At the rev-vdW-DF2 level, the reaction CH2CH(CH2)O* → CH2CHCH2* + O* on Ir(111) (remark: not checked against measurements) shows a surface reaction energy ΔE, each adsorbate in its own cell of -0.39 eV.
At the r2SCAN+rVV10 level, the reaction Ru(tmm)(CO)3 → Ru(tmm)(CO)2* + CO (Ru(tmm)(CO)3 = tricarbonyl(trimethylenemethane)ruthenium) on dehydrated amorphous SiO2 with 1.4 free OH groups per nm² and strained, exposed Si atoms (surface cell area 1.45 nm²) (remark: not checked against measurements; one patch of a glass that a learned potential made; the slab has a lower form) shows a reaction energy to the adsorbed products, relative to the separated reactants of 0.76 eV, a reaction energy from the separated reactants to the separated products of 0.91 eV and a gaseous product desorption energy of 0.16 eV.
According to r2SCAN+rVV10//rev-vdW-DF2, the elementary step C2H4* → CH2CH* + H* on C-covered Rh(111) with 4.0 preadsorbed C atoms per nm² (supercell area of 1.01 nm²) (remark: not checked against measurements; the slab's lower magnetic state isn't used) has a surface reaction energy ΔE, each adsorbate in its own cell of 0.12 eV.
According to HSE06-D3(BJ)//r2SCAN+rVV10, the ligand transfer O* + MoF6 → O-MoF5* + F*, which hands F to a top Al atom (originally bonded to 3 O) on bare alpha-Al2O3(0001) (1.37 nm² supercell) (remark: not checked against measurements; other bonds change too) has an energy change from the separated reactants to the product of -4.28 eV.
According to r2SCAN+rVV10//rev-vdW-DF2, the reaction BH2Br* → BH2* + Br* on Mo(110) (remark: not checked against measurements) has a surface reaction energy ΔE, each adsorbate in its own cell of -1.17 eV.
At the rev-vdW-DF2//r2SCAN+rVV10 level, the reaction MoF6 → MoF5* + F* on native oxide of tungsten, modeled as amorphous WO3 with 4.1 OH per nm² (surface cell area 1.46 nm²) (remark: not checked against measurements; one patch of a glass that a learned potential made) shows a reaction energy to the adsorbed products, relative to the separated reactants of -0.78 eV.
According to RPBE//r2SCAN+rVV10, the etch step (*Si)2(*SiH)SiF + HF(g) → (*Si)(*SiH)SiF2 + *SiH (HF breaking the Si-Si back bond; doped with As; As in place of a subsurface Si, two bonds from the site) on silicon (100) surface in the 2×1 reconstruction with one hydrogen atom at each end of every dimer (cell area 1.18 nm²) (remark: not checked against measurements; a state is metallic, and so sensitive to the k-mesh; for very heavy doping, and the dopant's effect is uncertain by about 0.1 eV) has an E_rxn (product minus isolated reactants) of -0.25 eV.
According to rev-vdW-DF2//r2SCAN+rVV10, the reaction Ru(EtCp)2 → C14H17Ru* + H* (by C-H scission; Ru(EtCp)2 = bis(ethylcyclopentadienyl)ruthenium) at a full inhibitor layer of methanesulfonic acid (bound by MeSO3H → CH3SO3* + ½ H2; 5.7 per nm²) on clean Ru(0001) surface (surface cell area 1.57 nm²) (remark: not checked against measurements; includes a rearrangement of the surface; the inhibitors move aside, over an unknown barrier) has a reaction energy to the adsorbed products, relative to the separated reactants of 0.71 eV.
According to rev-vdW-DF2, H loss from Si2H6* to give SiH3SiH2* and H* on Si-terminated C49-TiSi2(021) (a axis shortest, b axis longest) (remark: not checked against measurements) has a surface reaction energy ΔE, each adsorbate in its own cell of -1.21 eV.
According to RPBE//rev-vdW-DF2, the reaction (Cp)* → CHCHCHCHCH* on Si-terminated MnP-type RhSi(011) (axes b < a < c) (remark: not checked against measurements) has a surface reaction energy ΔE, each adsorbate in its own cell of 0.79 eV.
At the RPBE//r2SCAN+rVV10 level, the reaction O-H* + O-Hf(OH)3* → (O)2Hf(OH)2* + H2O (condensation; following O-H* + HfCl4 → O-HfCl3* + HCl and then O-HfCl3* + H2O → O-HfCl2(OH)* + HCl and then O-HfCl2(OH)* + H2O → O-HfCl(OH)2* + HCl and then O-HfCl(OH)2* + H2O → O-Hf(OH)3* + HCl; the grafted Hf is bonded to two O and one OH of the surface) on hydroxylated monoclinic HfO2(-111) with 2.3 terminal and 2.3 bridging OH/nm² (1.31 nm² supercell) (remark: not checked against measurements) shows an energy change of reaction, final state = separated products of 0.94 eV, an energy change of reaction up to the adsorbed products of 0.47 eV and a ΔE_des of the gaseous product of 0.47 eV.
According to optB88-vdW//rev-vdW-DF2, the reaction Ta(NH3)F5* → TaF5* + NH3* on N-terminated ε-TaN(10-11) (remark: this method puts whole depositions too far uphill) has a surface reaction energy ΔE, each adsorbate in its own cell of -0.49 eV.